Relaxed structures from a DFT study of a Si vacancy near the interface of HfSiO4 on Si(001)

They can include metastable forms and reference structures, such as a clean host or a free molecule. Learned potentials proposed many of the starting structures, and made any amorphous part.

A periodic cell (H8Hf38O176Si245, charge +2), relaxed in HSE06:
467
Lattice="10.8885 10.8885 0 -10.8885 10.8885 0 -1.2979 0.0441 32.6726" pbc="T T T"
O 1.188 3.931 0.109
O 3.605 6.819 0.115
O 1.199 14.823 0.105
O 3.607 17.711 0.117
O -1.638 12.312 0.175
O 9.252 12.314 0.176
Si 4.832 5.77 0.439
Si 4.83 16.659 0.448
Si 0.246 5.226 0.475
Si -5.259 10.247 0.452
Si 5.624 10.244 0.46
Si 0.251 16.114 0.467
Si 7.427 8.658 0.641
Si -2.776 13.391 0.633
Si 8.11 13.389 0.64
Si 2.551 7.923 0.735
Si -3.46 8.658 0.65
Si -0.538 11.23 0.717
Si 10.354 11.23 0.707
Si 2.55 18.817 0.728
Si 2.276 2.883 0.762
Si 2.283 13.78 0.775
Si -1.563 4.182 1.746
Si -1.558 15.072 1.734
Si -4.438 6.876 1.81
Si 6.452 6.873 1.797
Si -4.399 12.127 1.766
Si 6.491 12.131 1.777
Si 3.846 4.15 1.906
Si -7.041 9.527 1.857
Si 3.842 9.526 1.865
Si -1.714 9.574 1.918
Si 9.184 9.575 1.896
Si 3.847 15.052 1.928
Si 1.041 1.413 2.059
Si 1.106 6.719 2.08
Si 1.046 12.301 2.059
Si 1.107 17.618 2.067
Si -3.001 5.491 3.105
Si -5.685 13.579 3.144
Si -2.998 16.38 3.088
Si -0.328 8.173 3.237
Si -8.416 10.882 3.228
Si 2.472 10.882 3.24
Si 5.193 13.573 3.162
Si -0.339 19.057 3.22
Si -0.309 2.844 3.302
Si 5.125 8.148 3.281
Si -5.77 8.158 3.292
Si -3.046 10.931 3.304
Si 7.858 10.912 3.295
Si -0.309 13.739 3.29
Si 2.518 5.418 3.4
Si 2.5 16.331 3.405
Si -4.32 14.976 4.492
Si 6.563 14.976 4.501
Si -1.696 6.816 4.573
Si -4.399 9.523 4.639
Si 1.083 9.525 4.573
Si 6.493 9.532 4.621
Si -7.073 12.274 4.556
Si -1.658 12.319 4.606
Si 3.809 12.273 4.579
Si 9.223 12.327 4.615
Si -1.699 17.705 4.565
Si 1.078 20.412 4.551
Si 1.07 4.094 4.701
Si 3.823 6.831 4.702
Si 1.082 14.988 4.688
Si 3.832 17.732 4.72
Si -0.27 10.922 5.916
Si 10.616 10.886 5.921
Si -3.002 13.669 5.948
Si -5.659 16.323 5.932
Si -0.308 5.493 5.974
Si -3.02 8.173 5.976
Si 2.424 8.202 5.988
Si 7.856 8.163 5.955
Si 5.142 10.912 5.961
Si -5.754 10.952 5.978
Si -8.397 13.589 5.99
Si 2.445 13.595 5.981
Si 7.871 13.658 5.967
Si 5.215 16.314 5.953
Si -0.32 16.371 5.952
Si 2.381 19.101 6.001
Si 1.032 1.402 7.281
Si -1.65 4.115 7.323
Si -4.355 6.799 7.334
Si 1.055 6.847 7.321
Si -7.072 9.53 7.31
Si -1.626 9.554 7.277
Si 3.786 9.564 7.34
Si 9.227 9.55 7.274
Si 1.078 12.242 7.332
Si -4.343 12.284 7.296
Si 6.508 12.28 7.3
Si -7.061 15.01 7.294
Si -1.645 15.003 7.333
Si 3.822 14.974 7.297
Si -4.36 17.691 7.343
Si 1.05 17.701 7.317
Si 2.444 5.479 8.635
Si -2.99 10.903 8.636
Si 7.872 10.905 8.635
Si -5.711 13.639 8.625
Si 2.444 16.343 8.635
Si -0.291 19.095 8.624
Si -0.28 2.733 8.711
Si -2.996 5.457 8.732
Si -5.741 8.183 8.714
Si -0.29 8.207 8.67
Si 5.15 8.181 8.681
Si 2.431 10.906 8.715
Si -0.281 13.625 8.676
Si 5.169 13.634 8.671
Si -2.995 16.349 8.703
Si -1.693 1.373 10.016
Si 1.105 4.13 10.007
Si -7.113 6.797 10.031
Si 3.771 6.826 10.033
Si -1.631 6.852 10.039
Si -4.324 9.542 10.019
Si 6.534 9.549 10.021
Si -1.664 12.258 10.017
Si 3.82 12.286 10.026
Si 1.108 14.991 10.01
Si -4.381 4.089 10.059
Si -9.866 9.487 10.065
Si 1.066 9.529 10.054
Si -6.993 12.346 10.07
Si -4.377 14.983 10.075
Si -1.632 17.742 10.052
Si -11.193 10.927 11.349
Si -0.246 16.371 11.348
Si -3.044 2.705 11.418
Si -5.742 5.466 11.405
Si -0.256 5.489 11.365
Si -8.434 8.18 11.4
Si -2.996 8.181 11.42
Si 2.421 8.169 11.425
Si -5.707 10.883 11.36
Si -0.315 10.894 11.371
Si 5.179 10.924 11.373
Si -3.035 13.584 11.402
Si -8.427 13.663 11.364
Si 2.494 13.666 11.379
Si -5.752 16.365 11.392
Si -3.005 19.083 11.405
Si -1.643 4.117 12.649
Si -9.785 12.268 12.634
Si 1.102 12.268 12.62
Si -1.643 15.009 12.643
Si -7.057 9.556 12.722
Si 3.83 9.558 12.706
Si -4.394 6.83 12.755
Si 1.07 6.803 12.807
Si -1.656 9.557 12.785
Si 6.48 12.242 12.829
Si -4.41 12.255 12.82
Si -7.05 15.007 12.805
Si 3.831 15.007 12.814
Si -4.394 17.722 12.751
Si 1.062 17.699 12.79
Si -1.649 20.439 12.772
Si -0.238 2.763 13.92
Si -0.235 13.649 13.908
Si -3.034 5.402 14.033
Si -8.443 10.933 14
Si 2.443 10.932 13.991
Si -3.034 16.293 14.021
Si -5.715 8.239 14.135
Si -0.322 8.169 14.145
Si 5.167 8.246 14.125
Si -0.317 19.063 14.135
Si 2.465 5.471 14.185
Si -3.056 10.852 14.182
Si 7.847 10.865 14.183
Si -5.741 13.633 14.223
Si 5.153 13.635 14.231
Si 2.477 16.374 14.178
Si -1.598 12.339 15.25
Si -1.587 1.446 15.268
Si 1.057 4.039 15.4
Si -1.8 6.826 15.414
Si -9.739 9.554 15.37
Si 1.148 9.556 15.367
Si 1.054 14.94 15.384
Si -1.802 17.718 15.404
Si -7.034 6.876 15.534
Si 3.857 6.874 15.524
Si -7.217 12.278 15.494
Si 3.667 12.277 15.488
Si -4.279 14.965 15.548
Si -4.28 4.072 15.558
Si -4.367 9.49 15.672
Si 6.525 9.49 15.661
Si -0.151 11.074 16.542
Si -0.497 5.307 16.567
Si -11.03 11.071 16.556
Si -0.498 16.2 16.559
Si -5.263 5.875 16.689
Si -5.263 16.766 16.684
Si -2.528 2.964 16.787
Si -8.155 8.534 16.812
Si 2.732 8.534 16.807
Si -5.993 10.791 16.814
Si 4.894 10.793 16.807
Si -2.528 13.852 16.779
Si -3.559 7.541 16.879
Si -8.89 13.325 16.868
Si 1.995 13.329 16.856
Si -3.56 18.434 16.873
O -1.52 4.197 17.21
O -1.526 15.091 17.197
O -9.992 12.142 17.286
O 0.878 12.159 17.265
O -7.048 9.649 17.485
O 3.845 9.644 17.479
H -0.921 10.343 17.576
H -0.906 21.214 17.584
O 0.312 6.184 17.656
O 0.305 17.079 17.652
O -2.678 2.051 18.093
H -5.652 5.509 18.073
O -5.539 11.697 18.103
O 5.352 11.694 18.1
O -2.677 12.945 18.088
H -5.647 16.39 18.066
O -8.826 8.218 18.261
O 2.068 8.215 18.259
O 2.329 13.846 18.345
O -8.551 13.847 18.353
O -3.251 7.539 18.482
O -3.247 18.426 18.476
Hf 0.587 7.171 19.298
Hf 0.583 18.058 19.297
O -7.737 11.54 19.616
O 3.152 11.54 19.61
Si -6.106 11.893 19.603
Si 4.784 11.893 19.598
O -0.972 8.566 19.761
O -11.213 11.34 19.824
O -0.322 11.341 19.82
O -0.975 19.453 19.762
Hf -7.695 9.431 19.92
Hf 3.197 9.43 19.917
Hf -2.058 1.727 19.961
O -1.073 5.891 20.003
O -6.739 7.744 20.05
Hf -2.057 12.616 19.956
Hf -9.364 13.005 20.011
Hf 1.525 13.006 20.006
O -1.075 16.778 20.002
O 4.153 7.743 20.051
O -0.114 3.266 20.157
O -5.803 13.346 20.212
O 5.087 13.346 20.208
O -0.114 14.155 20.156
O -6.541 15.949 20.245
O 4.348 15.95 20.244
O 1.957 6.262 20.298
O -9.624 9.217 20.328
O 1.267 9.219 20.323
O -3.395 11.291 20.302
O 7.493 11.29 20.304
O 1.956 17.148 20.294
O -2.558 3.646 20.44
Hf -2.645 7.298 20.362
O -2.559 14.533 20.439
Hf -2.648 18.185 20.359
Si -0.23 9.848 20.494
O -5.694 10.547 20.475
O 5.193 10.548 20.473
Si -0.233 20.735 20.498
Si -1.173 4.397 20.72
Si 3.524 6.387 20.714
Si -1.174 15.285 20.72
Si 3.522 17.275 20.712
Si -6.631 14.523 21.002
Si 4.259 14.523 20.999
O -8.172 14.082 21.091
O 2.718 14.082 21.086
O -3.298 8.994 21.265
O 7.586 8.992 21.262
Si -4.271 10.369 21.443
Si 6.615 10.369 21.443
O -3.832 6.237 21.657
O -3.833 17.124 21.656
O -9.503 11.846 21.886
O 1.387 11.847 21.883
O -1.564 1.658 22.104
O -7.725 9.772 22.056
O 3.164 9.772 22.054
O -0.618 9.912 22.053
O -1.563 12.546 22.101
O -0.622 20.8 22.057
O -0.934 4.743 22.292
O -7.266 6.611 22.287
O 3.625 6.612 22.289
O -1.596 7.369 22.337
O -0.933 15.631 22.291
O -1.597 18.256 22.334
O -5.974 14.773 22.494
O 4.915 14.774 22.491
O -5.154 9.249 22.607
O 5.733 9.249 22.607
Si -8.23 11.193 22.721
Si 2.66 11.193 22.717
O -3.973 11.458 22.657
O 6.914 11.457 22.657
O -7.069 12.251 22.929
O 3.82 12.251 22.928
Si -2.869 12.558 23.122
Si 8.017 12.557 23.124
Si -1.227 6.048 23.215
Hf -3.541 8.009 23.192
Si -1.227 16.936 23.213
Hf -3.542 18.896 23.189
Hf -4.323 5.041 23.327
Hf -6.751 8.196 23.343
Hf 4.137 8.196 23.345
Hf -11.081 11.283 23.314
Hf -0.19 11.284 23.311
Hf -4.324 15.928 23.327
O -3.545 3.112 23.367
O -3.543 14.001 23.366
O -5.15 6.967 23.892
O 5.739 6.966 23.893
O -2.635 5.915 24.049
O -8.798 7.992 24.037
O 2.089 7.993 24.033
O -2.635 16.804 24.048
O -9.053 10.904 24.097
O 1.836 10.903 24.094
O 0.046 6.195 24.17
Hf -6.326 13.583 24.2
Hf 4.564 13.584 24.198
O 0.046 17.086 24.169
O -1.98 11.885 24.347
O 8.905 11.883 24.349
O -3.038 9.135 24.663
O 7.851 9.132 24.66
Si 1.338 6.822 24.885
Si 1.338 17.71 24.887
O -0.241 10.031 24.953
O -5.227 12.21 25.024
O 5.664 12.216 25.024
O -0.243 20.919 24.954
O -5.263 4.389 25.162
O 2.431 5.669 25.226
O -6.93 9.219 25.185
O 3.955 9.217 25.19
O -5.262 15.275 25.162
O 2.427 16.555 25.23
O -7.881 14.016 25.333
O 3.011 14.015 25.334
Hf -9.161 9.439 25.725
Hf 1.727 9.439 25.722
Hf -2.034 10.321 25.801
Hf 8.852 10.318 25.8
Si 2.522 4.394 26.216
O 0.951 7.686 26.196
Si 2.523 15.28 26.219
O 0.95 18.575 26.197
Si -4.984 11.996 26.582
Si 5.901 11.998 26.582
Si -6.375 9.285 26.708
Si 4.51 9.29 26.714
O 1.07 4.273 26.945
O -3.451 11.567 26.918
O 7.429 11.554 26.92
O 1.072 15.153 26.948
O -1.075 1.175 26.965
O -1.068 12.061 26.969
O -5.26 8.174 27.085
O 5.638 8.193 27.09
O -5.836 10.745 27.089
O 5.03 10.76 27.086
Hf -5.178 4.434 27.207
O -9.707 10.634 27.218
O 1.19 10.635 27.216
Hf -5.177 15.319 27.207
O -5.252 13.394 27.308
O 5.646 13.397 27.312
O -1.919 9.183 27.419
O -1.918 20.068 27.417
O -7.74 9.124 27.544
O -7.301 15.5 27.452
O 3.589 15.499 27.455
O 3.151 9.115 27.554
O -3.268 4.731 27.745
O -3.265 15.613 27.744
Si -10.696 11.665 27.828
Si 0.198 11.66 27.832
O -9.772 12.901 28.406
O 1.117 12.896 28.419
Si -5.108 7.655 28.637
Si 5.784 7.657 28.637
O -5.711 17.036 28.643
O -5.712 6.145 28.656
Hf -2.491 11.985 28.679
Hf 8.392 11.985 28.679
Hf 0.588 4.093 28.783
Hf 0.591 14.977 28.787
O -1.331 3.214 28.884
Si -2.429 8.897 28.914
O -1.328 14.099 28.889
Si -2.428 19.784 28.912
Si -2.251 4.601 28.991
O -3.525 7.694 29.01
Si -2.249 15.487 28.991
O -3.522 18.579 29.011
O -0.931 5.608 29.079
O -7.365 11.731 29.081
O 3.513 11.723 29.102
O -0.928 16.494 29.075
O -11.492 11.196 29.195
O -0.599 11.187 29.197
O -3.051 10.273 29.48
O 7.837 10.27 29.479
O -6.005 8.56 29.608
O 4.887 8.553 29.616
Si -8.594 12.581 29.584
Si 2.287 12.579 29.605
O -5.639 14.704 29.563
O 5.248 14.699 29.57
Hf 3.674 5.039 29.699
O 1.606 5.712 29.655
Hf -7.555 9.778 29.674
Hf 3.335 9.768 29.682
Hf 3.676 15.924 29.71
O 1.61 16.599 29.654
O -1.103 8.505 29.835
O -3.715 12.966 29.793
O 7.174 12.964 29.802
O -1.1 19.395 29.831
O -9.293 8.779 29.935
O 1.593 8.782 29.946
O -8.494 14.194 29.893
O 2.394 14.193 29.904
O -3.168 4.551 30.337
O -3.167 15.44 30.336
Si -4.338 3.4 30.439
Hf 0.158 7.009 30.402
Si -4.338 14.289 30.433
Hf 0.163 17.899 30.394
O -9.325 11.555 30.615
O 1.546 11.568 30.643
Hf -10.71 10.098 30.741
Hf 0.175 10.098 30.754
O 3.963 5.381 31.599
O -7.048 10.262 31.586
O 3.839 10.26 31.592
O 3.966 16.269 31.609
O -0.943 16.986 31.744
O -0.951 6.095 31.75
H 6.565 8.306 31.949
H -4.32 8.292 31.963
O -4.763 14.077 31.972
O 6.129 14.082 31.98
O 0.405 8.41 32.076
O -11.919 10.778 32.083
O -1.051 10.755 32.092
O 0.41 19.306 32.066
H -9.223 13.109 32.337
H 1.703 13.133 32.359

A periodic cell (H8Hf38O176Si245, charge +1, net moment 1 μB), relaxed in HSE06:
467
Lattice="10.8885 10.8885 0 -10.8885 10.8885 0 -1.2979 0.0441 32.6726" pbc="T T T"
O 1.189 3.932 0.113
O 3.601 6.817 0.112
O 1.203 14.827 0.106
O 3.604 17.715 0.115
O -1.639 12.31 0.174
O 9.254 12.317 0.179
Si 4.83 5.77 0.445
Si 0.246 5.225 0.484
Si -5.261 10.248 0.46
Si 5.625 10.248 0.465
Si 0.252 16.115 0.474
Si 4.827 16.663 0.457
Si 7.427 8.662 0.647
Si -2.776 13.39 0.638
Si 8.112 13.39 0.647
Si 2.55 7.922 0.741
Si -3.463 8.659 0.66
Si -0.539 11.229 0.72
Si 10.355 11.232 0.714
Si 2.549 18.82 0.735
Si 2.275 2.884 0.771
Si 2.286 13.787 0.783
Si -1.559 15.072 1.737
Si -1.563 4.181 1.758
Si -4.442 6.88 1.822
Si 6.451 6.875 1.8
Si -4.4 12.129 1.772
Si 6.492 12.134 1.785
Si 3.845 4.151 1.914
Si -7.043 9.53 1.867
Si 3.841 9.527 1.866
Si -1.714 9.575 1.925
Si 9.185 9.577 1.903
Si 3.845 15.061 1.942
Si 1.042 1.412 2.068
Si 1.107 6.717 2.088
Si 1.047 12.302 2.058
Si 1.107 17.621 2.074
Si -3.002 5.493 3.113
Si -2.998 16.381 3.091
Si -0.33 8.173 3.243
Si -8.416 10.883 3.242
Si 2.471 10.884 3.243
Si -5.686 13.579 3.154
Si 5.194 13.578 3.17
Si -0.336 19.061 3.23
Si -0.307 2.841 3.314
Si 5.122 8.148 3.283
Si -5.772 8.164 3.307
Si -3.048 10.931 3.312
Si 7.859 10.915 3.304
Si -0.305 13.74 3.292
Si 2.514 5.413 3.412
Si 2.502 16.344 3.421
Si -4.318 14.978 4.497
Si 6.562 14.981 4.512
Si -1.697 6.816 4.582
Si 1.084 9.526 4.577
Si 6.491 9.532 4.623
Si -7.072 12.276 4.57
Si -1.656 12.323 4.608
Si 3.808 12.275 4.583
Si 9.226 12.323 4.63
Si -1.7 17.706 4.569
Si 1.078 20.413 4.567
Si 1.076 4.083 4.72
Si 3.823 6.83 4.705
Si -4.403 9.533 4.654
Si 1.082 14.992 4.691
Si 3.825 17.751 4.743
Si -0.27 10.924 5.92
Si 10.617 10.884 5.94
Si -5.662 16.321 5.937
Si -0.307 5.49 5.981
Si -3.021 8.176 5.982
Si 2.424 8.201 5.992
Si 7.851 8.163 5.959
Si 5.141 10.913 5.964
Si -5.755 10.957 5.999
Si -8.399 13.574 6.017
Si 2.445 13.599 5.985
Si -2.997 13.672 5.952
Si 7.871 13.659 5.975
Si 5.213 16.323 5.961
Si -0.316 16.377 5.957
Si 2.386 19.127 6.037
Si -1.644 4.109 7.333
Si -4.363 6.812 7.346
Si 1.058 6.843 7.326
Si 9.226 9.538 7.281
Si -1.627 9.558 7.283
Si 3.787 9.563 7.343
Si -9.827 12.241 7.327
Si 1.078 12.246 7.335
Si -4.343 12.302 7.304
Si 6.507 12.28 7.305
Si -7.047 14.998 7.304
Si -1.644 15.01 7.336
Si 3.819 14.981 7.303
Si -4.36 17.688 7.346
Si 1.039 17.715 7.326
Si -7.107 9.6 7.371
Si 2.447 5.47 8.636
Si -2.994 10.908 8.638
Si 7.874 10.903 8.638
Si 2.441 16.354 8.637
Si -0.272 2.721 8.72
Si -2.997 5.46 8.734
Si -5.751 8.204 8.724
Si -0.288 8.207 8.671
Si 5.15 8.179 8.684
Si 2.431 10.907 8.717
Si -0.281 13.629 8.679
Si 5.167 13.637 8.672
Si -5.693 13.651 8.657
Si -2.996 16.349 8.712
Si -0.314 19.081 8.652
Si -7.045 12.263 9.928
Si -1.688 1.365 10.025
Si 1.118 4.113 10.014
Si -7.123 6.814 10.037
Si 3.773 6.819 10.034
Si -1.627 6.851 10.042
Si -9.836 9.543 9.957
Si 6.535 9.547 10.024
Si -4.328 9.554 10.031
Si -1.665 12.263 10.019
Si 3.819 12.288 10.029
Si 1.106 14.999 10.012
Si -1.644 17.735 10.047
Si -4.383 4.093 10.063
Si 1.067 9.53 10.056
Si -4.366 14.99 10.068
Si -11.183 10.898 11.33
Si -5.72 10.921 11.336
Si -8.387 13.621 11.32
Si -3.044 2.704 11.416
Si -5.748 5.474 11.402
Si -0.248 5.482 11.36
Si -8.469 8.21 11.37
Si -2.994 8.185 11.418
Si 2.423 8.167 11.423
Si -0.315 10.897 11.37
Si 5.18 10.924 11.373
Si -3.034 13.589 11.407
Si 2.492 13.671 11.379
Si -5.748 16.36 11.393
Si -0.251 16.376 11.351
Si -3.007 19.079 11.409
Si -1.64 4.116 12.646
Si -9.779 12.261 12.6
Si 1.103 12.27 12.62
Si -1.639 15.009 12.645
Si -7.06 9.565 12.685
Si 3.832 9.557 12.705
Si -4.394 6.833 12.751
Si 1.074 6.799 12.806
Si -1.655 9.559 12.787
Si -4.413 12.246 12.81
Si 6.482 12.242 12.83
Si -7.056 14.985 12.782
Si 3.829 15.012 12.813
Si -4.397 17.72 12.751
Si 1.069 17.714 12.776
Si -1.647 20.445 12.764
Si -0.227 2.753 13.901
Si -0.233 13.649 13.911
Si -3.032 5.403 14.027
Si -8.442 10.933 13.98
Si 2.445 10.933 13.989
Si -3.033 16.293 14.021
Si -0.318 8.169 14.143
Si 5.168 8.245 14.126
Si -5.724 8.251 14.115
Si -0.319 19.064 14.13
Si 2.474 5.459 14.171
Si -3.055 10.859 14.18
Si 7.85 10.861 14.18
Si -5.737 13.632 14.214
Si 5.152 13.636 14.227
Si 2.47 16.382 14.17
Si -1.579 1.446 15.258
Si -1.593 12.337 15.255
Si 1.058 4.035 15.388
Si -1.798 6.827 15.412
Si -9.736 9.558 15.36
Si 1.151 9.558 15.367
Si 1.058 14.941 15.384
Si -1.799 17.719 15.402
Si -7.032 6.881 15.52
Si 3.857 6.867 15.519
Si -7.219 12.275 15.481
Si 3.669 12.276 15.487
Si -4.28 14.962 15.544
Si -4.278 4.073 15.553
Si -4.371 9.492 15.662
Si 6.526 9.49 15.662
Si -0.142 11.078 16.548
Si -0.494 5.303 16.557
Si -11.023 11.073 16.552
Si -0.499 16.197 16.555
Si -5.263 5.878 16.679
Si -5.26 16.764 16.68
Si -2.523 2.963 16.777
Si -8.154 8.535 16.802
Si 2.736 8.529 16.801
Si -5.997 10.793 16.807
Si 4.895 10.791 16.806
Si -2.529 13.853 16.775
Si -3.561 7.544 16.87
Si -8.887 13.324 16.859
Si 2 13.333 16.855
Si -3.558 18.432 16.87
O -1.516 4.195 17.207
O -1.524 15.09 17.2
O -9.99 12.145 17.295
O 0.886 12.16 17.282
O -7.051 9.65 17.493
O 3.844 9.642 17.489
H -0.908 10.341 17.581
H -0.901 21.216 17.579
O 0.315 6.177 17.654
O 0.305 17.073 17.654
O -2.675 2.053 18.087
H -5.655 5.516 18.062
O -5.541 11.699 18.098
O 5.351 11.695 18.099
O -2.679 12.949 18.09
H -5.644 16.395 18.065
O -8.82 8.213 18.256
O 2.072 8.21 18.258
O -8.546 13.85 18.346
O 2.338 13.852 18.345
O -3.254 7.541 18.478
O -3.249 18.425 18.478
Hf 0.586 7.167 19.289
Hf 0.584 18.057 19.29
O -7.736 11.54 19.614
O 3.152 11.539 19.611
Si -6.105 11.893 19.597
Si 4.783 11.892 19.596
O -0.972 8.563 19.758
O -11.213 11.341 19.821
O -0.323 11.342 19.819
O -0.973 19.452 19.761
Hf -7.694 9.427 19.893
Hf 3.196 9.425 19.893
Hf -2.058 1.728 19.951
O -1.076 5.89 19.999
Hf -2.057 12.618 19.951
Hf -9.365 13.002 19.992
Hf 1.523 13.003 19.992
O -1.075 16.779 20.002
O -6.738 7.742 20.054
O 4.151 7.741 20.055
O -0.116 3.265 20.151
O -5.802 13.344 20.212
O 5.086 13.344 20.21
O -0.116 14.153 20.152
O -6.545 15.947 20.247
O 4.344 15.948 20.246
O 1.954 6.261 20.299
O -9.621 9.222 20.317
O 1.269 9.222 20.316
O -3.392 11.291 20.3
O 7.496 11.29 20.301
O 1.954 17.148 20.295
O -2.56 3.644 20.439
Hf -2.646 7.298 20.353
O -2.559 14.534 20.443
Hf -2.646 18.185 20.354
Si -0.23 9.847 20.49
O -5.692 10.546 20.468
O 5.195 10.546 20.47
Si -0.23 20.735 20.492
Si -1.174 4.396 20.715
Si 3.52 6.385 20.715
Si -1.173 15.285 20.719
Si 3.519 17.273 20.713
Si -6.636 14.52 20.999
Si 4.253 14.52 20.998
O -8.176 14.076 21.083
O 2.713 14.076 21.083
O -3.299 8.993 21.26
O 7.587 8.992 21.261
Si -4.271 10.37 21.436
Si 6.616 10.369 21.438
O -3.833 6.236 21.655
O -3.834 17.124 21.656
O -9.504 11.845 21.881
O 1.385 11.846 21.88
O -7.724 9.77 22.048
O 3.165 9.769 22.048
O -0.618 9.909 22.05
O -1.563 1.657 22.101
O -1.562 12.546 22.101
O -0.618 20.798 22.052
O -0.933 4.742 22.287
O -7.269 6.608 22.289
O 3.621 6.608 22.291
O -1.598 7.368 22.335
O -0.93 15.631 22.29
O -1.598 18.256 22.337
O -5.979 14.771 22.492
O 4.91 14.772 22.491
O 5.734 9.25 22.605
O -5.154 9.25 22.603
Si -8.23 11.19 22.711
Si 2.658 11.189 22.711
O -3.974 11.457 22.653
O 6.914 11.457 22.654
O -7.071 12.25 22.928
O 3.817 12.249 22.929
Si -2.87 12.557 23.12
Si 8.017 12.558 23.12
Si -1.228 6.046 23.21
Hf -3.543 8.009 23.186
Si -1.228 16.935 23.213
Hf -3.543 18.896 23.186
Hf -4.326 5.042 23.323
Hf -6.755 8.2 23.334
Hf 4.133 8.2 23.336
Hf -11.08 11.283 23.306
Hf -0.191 11.282 23.305
Hf -4.326 15.929 23.323
O -3.547 3.112 23.363
O -3.547 13.999 23.365
O -5.151 6.967 23.887
O 5.737 6.966 23.889
O -2.636 5.911 24.046
O -8.8 7.991 24.034
O 2.087 7.992 24.031
O -2.636 16.798 24.047
O -9.052 10.9 24.089
O 1.836 10.899 24.089
O 0.045 6.194 24.167
Hf -6.326 13.581 24.198
Hf 4.561 13.582 24.197
O 0.044 17.084 24.171
O -1.983 11.883 24.346
O 8.904 11.884 24.346
O -3.036 9.131 24.66
O 7.852 9.13 24.659
Si 1.336 6.822 24.883
Si 1.336 17.711 24.887
O -0.242 10.03 24.95
O -5.227 12.209 25.023
O 5.663 12.215 25.024
O -0.243 20.921 24.951
O -5.263 4.388 25.163
O 2.427 5.668 25.226
O -6.93 9.216 25.183
O 3.955 9.214 25.187
O -5.263 15.275 25.162
O 2.425 16.556 25.233
O -7.881 14.016 25.332
O 3.01 14.017 25.335
Hf -9.161 9.441 25.72
Hf 1.727 9.439 25.719
Hf -2.034 10.32 25.798
Hf 8.852 10.319 25.797
Si 2.522 4.393 26.216
O 0.948 7.687 26.193
Si 2.523 15.28 26.221
O 0.948 18.577 26.195
Si -4.984 11.994 26.581
Si 5.9 11.996 26.582
Si -6.377 9.282 26.707
Si 4.508 9.287 26.712
O 1.071 4.271 26.947
O -3.452 11.565 26.918
O 7.429 11.555 26.92
O -1.075 1.175 26.966
O -1.068 12.061 26.97
O 1.073 15.153 26.953
O -5.262 8.172 27.084
O 5.636 8.189 27.088
O -5.837 10.743 27.086
O 5.032 10.756 27.085
Hf -5.18 4.432 27.208
O -9.703 10.64 27.209
O 1.194 10.644 27.206
Hf -5.178 15.317 27.207
O -5.254 13.391 27.308
O 5.642 13.394 27.312
O -1.916 9.182 27.418
O -1.916 20.07 27.416
O -7.741 9.123 27.543
O -7.3 15.5 27.451
O 3.59 15.5 27.456
O 3.148 9.115 27.552
O -3.268 4.727 27.746
O -3.265 15.61 27.745
Si -10.695 11.665 27.827
Si 0.2 11.661 27.832
O -9.773 12.901 28.41
O 1.115 12.897 28.424
Si -5.107 7.654 28.636
Si 5.785 7.655 28.635
O -5.71 17.035 28.645
O -5.711 6.143 28.658
Hf -2.489 11.982 28.68
Hf 8.393 11.983 28.679
Hf 0.589 4.093 28.786
Hf 0.592 14.978 28.792
O -1.33 3.211 28.886
Si -2.425 8.895 28.913
O -1.327 14.097 28.89
Si -2.425 19.783 28.911
Si -2.251 4.598 28.993
O -3.523 7.692 29.006
Si -2.248 15.484 28.992
O -3.519 18.578 29.006
O -0.931 5.605 29.08
O -7.367 11.73 29.085
O 3.509 11.723 29.104
O -0.928 16.492 29.078
O -11.489 11.191 29.193
O -0.596 11.18 29.195
O -3.049 10.269 29.479
O 7.837 10.268 29.478
O -6.002 8.56 29.607
O 4.89 8.553 29.614
Si -8.596 12.581 29.588
Si 2.285 12.578 29.61
O -5.639 14.703 29.564
O 5.249 14.698 29.574
Hf 3.675 5.039 29.706
O 1.606 5.712 29.658
Hf -7.552 9.778 29.682
Hf 3.339 9.769 29.69
Hf 3.677 15.924 29.719
O 1.61 16.6 29.659
O -1.1 8.501 29.835
O -3.716 12.964 29.789
O 7.175 12.964 29.8
O -1.099 19.394 29.832
O -9.29 8.783 29.939
O -8.493 14.194 29.895
O 2.395 14.193 29.906
O 1.598 8.785 29.951
O -3.167 4.55 30.338
O -3.167 15.437 30.336
Si -4.336 3.398 30.443
Hf 0.158 7.007 30.413
Si -4.339 14.286 30.435
Hf 0.164 17.9 30.404
O -9.328 11.559 30.621
O 1.544 11.571 30.649
Hf -10.71 10.099 30.748
Hf 0.175 10.097 30.76
O 3.962 5.381 31.602
O -7.047 10.26 31.59
O 3.844 10.263 31.593
O 3.964 16.27 31.616
O -0.943 16.986 31.748
O -0.952 6.091 31.755
H -4.327 8.29 31.972
H 6.563 8.313 31.953
O -4.764 14.071 31.972
O 6.132 14.081 31.983
O 0.403 8.409 32.078
O -11.923 10.781 32.084
O -1.056 10.755 32.09
O 0.41 19.309 32.069
H -9.223 13.113 32.344
H 1.714 13.145 32.369
